DFT results

formula & symmetry & theory & remark & energy of mixing from AuPb4 and AgPb4 in the Ccce structure [meV/atom] \\
\hline
AgAuPb8 & C222 & PBE+D3(BJ) & doubtful: the cell and its end members may not have kept one structure & 0.429 \\